Calculated properties

At the r2SCAN shifted to the HSE06 gap level, CaB2C2 (space group No. 140) shows a refractive index in the long-wavelength limit of 3.18, an optical permittivity ε_opt of 10.1, a n at 589 nm of 6.42, a long-wavelength birefringence of 0.689, a 589 nm birefringence of 2.365 and an absorption threshold for vertical transitions at α = 1 μm⁻¹ of 1.95 eV.
According to DFT (r2SCAN), EuPd2Ge (space group Pnma) has a Bader partial charge averaged over Eu sites of 1.37 e, a Bader partial charge averaged over Pd sites of -0.63 e and a Bader partial charge averaged over Ge sites of -0.11 e.
According to DFT (r2SCAN), Ni3BAs (space group No. 12) has a plasma frequency ωp of 3.51 eV, a vF,rms of 3.77 ×10⁵ m/s, a figure of merit ρ0λ of 15.9 ×10⁻¹⁶ Ω m², a lowest plasma frequency ωp of 3.05 eV, an ωp,max of 4.20 eV and a ρλ product along the best axis of 11.4 ×10⁻¹⁶ Ω m².
According to DFT (r2SCAN), Ba2CaWO6 (space group No. 12) has an electron effective mass along the b axis of 0.81 mₑ, a me* at 4° from c of 0.83 mₑ and an electron eff. mass (4° off the (100) normal) of 1.1 mₑ.
According to DFT (r2SCAN), ordered Ta0.5Nb0.5FeB (space group No. 38) has a theoretical SOC-corrected band gap of 0.00 eV.
According to r2SCAN+rVV10, C10H11N3O3 (space group Cc) has a mean Bader basin volume V_Bader of C of 9.3 Å³, a mean Bader basin volume V_Bader of H of 5.0 Å³, a mean Bader basin volume V_Bader of O of 16.6 Å³ and a mean Bader basin volume V_Bader of N of 13.1 Å³.
According to DFT (r2SCAN), ordered W0.5Mo0.5Cr (space group No. 123) has an incompressibility of 263 GPa.
At the DFT (r2SCAN) level, Zr2CoSn2 (space group No. 12) shows a theoretical SOC-corrected band gap of 0.00 eV.